Computed values

Task: estimate the DFT (r2SCAN) result for Y2Pa3C7 (space group I4/mmm).
Answer: in-plane strain ε at the optimal symmetry-retaining epitaxial match with diamond(001) 0.9 %, minimum coincidence cell area on a diamond(001) substrate for lattice mismatch up to 2% 13 Å², misfit strain ε on the diamond(001) substrate (optimal simple match with symmetry preserved) 0.9 % and ε_misfit (best simple match on diamond(001)) 0.9 %